First-principles data

Within HSE06+D3, a two-dimensional crystal of monoclinic Bi2SSeI2 (Pm, no. 6) (3-layer) is found to have a conduction-band effective mass of 0.25 m0.
tetragonal CsO4I (I4_1/amd, no. 141) was studied in DFT (PBEsol), where its conduction-band effective mass equals 0.64 m0.
A two-dimensional crystal of triclinic AsNbO4 (P-1, no. 2) (1-layer) was studied in r2SCAN+D3(BJ)-ATM, where its conduction-band effective mass equals 1.92 m0.
Within DFT-LDA, monoclinic HfTeSe4 (P2/m, no. 10) is found to have a conduction-band effective mass of 0.16 m0.
Within r2SCAN+D3(BJ), tetragonal BiOCl (P4/nmm) is found to have a conduction-band effective mass of 0.36 m0.
Within DFT (PBEsol), tetragonal Cs3H2F (I4/mmm, no. 139) is found to have a conduction-band effective mass of 0.52 m0.
tetragonal Rb2AsOF5 (I4mm, no. 107) was studied in OFR2, where its conduction-band effective mass equals 0.83 m0.
Within DFT (PBEsol), Ag3AsO3 (R3c) is found to have a conduction-band effective mass of 1.15 m0.
Within DFT-LDA, CsAsH (C2/m) (remark: doubtful: the gap is so narrow that the bands may be inverted) is found to have a conduction-band effective mass of 0.39 m0.
A two-dimensional crystal of rhombohedral PtS2 (R-3m, no. 166) (2-layer) was studied in HSE06+D3 (remark: doubtful), where its conduction-band effective mass equals 0.35 m0.
Within r2SCAN meta-GGA, trigonal Be8SeO7 (P3m1, no. 156) is found to have a conduction-band effective mass of 0.59 m0.
orthorhombic Cu2GeS2Te (Imm2, no. 44) was studied in PBEsol+U, where its conduction-band effective mass equals 0.24 m0.
Within rev-vdW-DF2, a two-dimensional crystal of monoclinic SnGeS2Se2 (Cm, no. 8) (1-layer) (remark: doubtful) is found to have a conduction-band effective mass of 0.38 m0.
SrGe2I3Br3 (Cm) was studied in DFT-LDA, where its conduction-band effective mass equals 0.51 m0.
monoclinic NiVO4 (C2/c, no. 15) was studied in r2SCAN meta-GGA, where its conduction-band effective mass equals 2.39 m0.
Within DFT (PBEsol), rhombohedral Sr4SnO6 (R-3c, no. 167) is found to have a conduction-band effective mass of 0.34 m0.
SrCaAg4Ge2S8 (P222) was studied in r2SCAN meta-GGA, where its conduction-band effective mass equals 0.26 m0.
Within DFT (PBEsol), Sr4HfTiO8 (Cmmm) (remark: doubtful) is found to have a conduction-band effective mass of 0.63 m0.
Within DFT (PBEsol), monoclinic ordered Sn0.5Si0.5O2 (Pc, no. 7) is found to have a conduction-band effective mass of 0.66 m0.
Within r2SCAN meta-GGA, monoclinic LaY2In3Se6 (C2/m, no. 12) (remark: doubtful) is found to have a conduction-band effective mass of 0.85 m0.
Within r2SCAN meta-GGA, orthorhombic BaSrCa2Bi2S (Fmm2, no. 42) is found to have a conduction-band effective mass of 0.25 m0.
Within mBJ, Lu3ScH4O4Se4 (Cm) is found to have a conduction-band effective mass of 1.88 m0.
Within DFT-LDA, monoclinic BaCaB4F16 (C2/m, no. 12) is found to have a conduction-band effective mass of 1.44 m0.
Within HSE06 hybrid DFT, monoclinic AgCrP2S6 (P2/c, no. 13) (remark: not the ground state) is found to have a conduction-band effective mass of 1.33 m0.